DFT results

lithium silver chloride LiAg3Cl4 (P-43m) / GGA-PBE / computed widest gap near the Fermi level: 1.960 eV / computed gap between filled and empty levels: 1.960 eV
Al6PAs4Sb (P3m1) / GGA-PBE / computed widest gap near the Fermi level: 0.539 eV / computed gap between filled and empty levels: 0.539 eV
Si5GeN8 (Pm), C substituting for N (site 3 of 8), 1 in 16 / HSE06@PBE / computed widest gap near the Fermi level: 2.793 eV / computed gap between filled and empty levels: 1.996 eV / net spin moment of the cell: 1 μB / largest spin moment on one atom: 0.234 μB
Zn2SeTe (P-4m2), neutral tellurium vacancy (V_{Te}), 32-atom cell / HSE06@PBE / computed widest gap near the Fermi level: 2.130 eV / computed gap between filled and empty levels: 2.130 eV [measured: undoped ZnSe0.5Te0.5 (alloy, F-43m): band gap 2.12 eV]
ZnCr2O4 (zinc chromite) (Fd-3m) / GGA-PBEsol (remark: not the ground state) / computed widest gap near the Fermi level: 0.785 eV / computed gap between filled and empty levels: 0.785 eV
Cs2PtCl3F3 (Fmm2), neutral Cl-on-Pt antisite, 36-atom cell / GGA-PBEsol (remark: doubtful: the cell's symmetry or starting geometry may have kept it from a lower structure) / computed widest gap near the Fermi level: 1.336 eV / computed gap between filled and empty levels: 0.490 eV
Si2GeO6 (C2), neutral interstitial silicon (Si_{i}), 36-atom cell / HSE06@PBE (remark: doubtful) / computed widest gap near the Fermi level: 2.958 eV
InGaSeTe (R3m), As substituting for Te, 1 in 7 / LDA / computed widest gap near the Fermi level: 0.323 eV / computed gap between filled and empty levels: 0.000 eV
W3MoS6Se2 (P3m1) / GGA-PBE / computed widest gap near the Fermi level: 0.678 eV / computed gap between filled and empty levels: 0.678 eV
ScCu2InO4 (P-3m1), neutral In-on-Cu antisite, 32-atom cell / LDA / computed widest gap near the Fermi level: 0.501 eV / computed gap between filled and empty levels: 0.501 eV
potassium zinc lanthanum hydride KZnLaH6 (P3m1), neutral zinc vacancy (V_{Zn}), 54-atom cell / GGA-PBE / computed widest gap near the Fermi level: 1.794 eV / computed gap between filled and empty levels: 0.000 eV
InAlPSb (R3m), beryllium-on-aluminum substitution (Be_{Al}), 25% Be / r2SCAN+rVV10 / computed widest gap near the Fermi level: 0.588 eV / computed gap between filled and empty levels: 0.000 eV